| Crystal | Symmetry | Functional | Result |
|---|---|---|---|
| Ti2PdNi3Al2 | P-4m2 | hybrid DFT (HSE06) | lowest Γ-point phonon frequency excluding acoustic modes (imaginary reported as negative) -46.98 cm⁻¹ |
| monoclinic Pb$_{2}$SrTl$_{2}$Se$_{4}$ | C2/m | r2SCAN+rVV10 | m$_{e}$* 0.38 m₀ |
| rhombohedral Zn$_{2}$YSbO$_{6}$ | R3 | DFT (PBEsol) | single-crystal elastic constant C33 183.4 GPa; single-crystal elastic constant C44 62.60 GPa; Poisson's ratio (Hill) 0.312; speed of sound (longitudinal, polycrystalline) 6.085 km/s; aggregate shear-wave velocity V$_{S}$ 3.183 km/s; Debye temperature Θ$_{D}$ from the average sound velocity 464.9 K |
| orthorhombic Zn$_{2}$HgTeSe$_{2}$ | Imm2 | r2SCAN+D4+SOC | volume per atom 26.3 Å³ per atom |